(010)-oriented Mn2 N1 Zn1 surface (Cmcm, No. 63) by DFT-r2SCAN -> work function φ 4.20 eV
(100)-oriented Ge4 Hf4 Sc1 Ta1 surface (P4/m, No. 83) by DFT-r2SCAN -> work function φ 3.48 eV
(102)-oriented Co2 Ga4 Mn1 surface (P4/mmm, No. 123) by DFT-r2SCAN -> work function φ 4.55 eV
(110)-oriented Rh1 Zr5 surface (Cmcm, No. 63) by DFT-r2SCAN -> work function φ 3.63 eV
(100)-oriented cubic perovskite SrNbO3 surface by DFT-r2SCAN -> work function φ 2.50 eV
MnFe4 (Fmmm), (113) surface by DFT-r2SCAN -> work function φ 4.31 eV
(40-3)-oriented Co2 Fe8 Ga1 surface (C2/m, No. 12) by DFT-r2SCAN -> work function φ 4.82 eV
Tb2W2C3 (C2/m), (31-1) surface by DFT-r2SCAN -> work function φ 3.49 eV
Gd2Co2Al (Immm), (011) surface by DFT-r2SCAN -> work function φ 3.07 eV
(113)-oriented Pd15 Sn4 Y1 surface (P4/mmm, No. 123) by DFT-r2SCAN -> work function φ 4.47 eV
(0001)-oriented Cu1 Sb3 Ti5 surface (P6_3/mcm, No. 193) by DFT-r2SCAN -> work function φ 3.45 eV
(110)-oriented δ-YH2 surface by DFT-r2SCAN -> work function φ 2.08 eV
(121)-oriented perovskite GdNiO3 surface (Pnma, No. 62) by DFT-r2SCAN -> work function φ 5.87 eV
C15 LaOs2 (Fd-3m), (331) surface by DFT-r2SCAN -> work function φ 3.10 eV
(111)-oriented Heusler TmPd2Sn surface by r2SCAN+rVV10 -> work function φ 4.63 eV
(10-10)-oriented Ge1 N3 Sc4 surface (P6_3/mmc, No. 194) by r2SCAN+rVV10 -> work function φ 2.87 eV
Ti4Ni4Ge7 (I4/mmm), (310) surface, no spin by DFT-r2SCAN -> work function φ 4.52 eV
(11-1)-oriented Sc5 Se2 surface (C2/c, No. 15) by DFT-r2SCAN -> work function φ 3.13 eV
(110)-oriented B2 CoGa surface (Pm-3m, No. 221) by DFT-r2SCAN -> work function φ 4.85 eV
(212)-oriented Au1 Ni1 Sn1 surface (Pnma, No. 62), spin polarization neglected by DFT-r2SCAN -> work function φ 4.67 eV
ZrAsS (Immm), (010) surface by r2SCAN+rVV10 -> work function φ 4.90 eV
AgAsSe (Pnma), (011) surface by DFT-r2SCAN -> work function φ 5.27 eV
(210)-oriented Ir1 Si1 Ti1 surface (Pnma, No. 62) by DFT-r2SCAN -> work function φ 4.65 eV
(110)-oriented A15 Mo3Sn surface (Pm-3n, No. 223) by DFT-r2SCAN -> work function φ 4.52 eV
RhAg8 (I4/mmm), (100) surface by DFT-r2SCAN -> work function φ 4.27 eV
(111)-oriented Ga1 Hf4 Ni1 surface (P4/mcc, No. 124) by DFT-r2SCAN -> work function φ 3.77 eV
CaNi5 (P6/mmm), (11-20) surface by DFT-r2SCAN -> work function φ 3.82 eV
(110)-oriented In1 Ti1 surface (P4/mmm, No. 123) by DFT-r2SCAN -> work function φ 4.06 eV
(116)-oriented Ga2 Ti1 surface (I4_1/amd, No. 141) by DFT-r2SCAN -> work function φ 4.43 eV
Sc3OsCu2 (P-3m1), (0001) surface by DFT-r2SCAN -> work function φ 3.21 eV
PdAu3 (I4/mmm), (110) surface by DFT-r2SCAN -> work function φ 4.99 eV
(221)-oriented Ni1 O3 Sr1 surface (Pm-3m, No. 221) by DFT-r2SCAN -> work function φ 5.22 eV